{"formula": "triclinic C17H14N2O", "sg": "P-1, no. 2", "xc": "r²SCAN+rVV10", "shear elastic modulus [GPa]": 3.8, "elastic modulus (E) [GPa]": 10.4, "Poisson's ratio (μ)": 0.36, "mass density [g cm⁻³]": 1.35, "hydrostatic bulk modulus [GPa]": 11.6, "Ranganathan–Ostoja-Starzewski anisotropy index": 2.5}